Computed values

We ran PBEsol on HSE06 geometries on the mean line of the regular Ge atoms inside the Si0.75Ge0.25 in a stack of Si0.75Ge0.25(110)/SiO2 heterostructure with the Si0.75Ge0.25 epitaxially strained to Si (remark: one small model of the interface) and found that its site-to-site standard deviation of the initial-state Ge 2p binding energy shift is 0.03 eV.
When the mean line of the regular Ge atoms inside the Ge in a stack of Al2O3/Ge(001) interface is calculated with PBEsol on HSE06 geometries (remark: one small model of the interface), the site-to-site standard deviation of the initial-state Ge 2p binding energy shift is 0.06 eV.
We ran PBEsol on HSE06 geometries on the mean line of the regular Ge atoms inside the Ge in a stack of SiO2/Ge(001) interface (remark: one small model of the interface) and found that its site-to-site standard deviation of the initial-state Ge 2p binding energy shift is 0.05 eV.
We ran PBEsol on HSE06 geometries on the mean line of the regular Ge atoms inside the Ge in a stack of nitrided GeO2/Ge(001) (remark: one small model of the interface) and found that its site-to-site standard deviation of the initial-state Ge 2p binding energy shift is 0.05 eV.
We ran PBEsol on HSE06 geometries on the mean line of the regular Ge atoms inside the Si0.5Ge0.5 in a stack of Si0.5Ge0.5(001)/SiO2 heterostructure with the Si0.5Ge0.5 epitaxially strained to Si (remark: one small model of the interface; the alloy is an ordered stand-in) and found that its site-to-site standard deviation of the initial-state Ge 2p binding energy shift is 0.05 eV.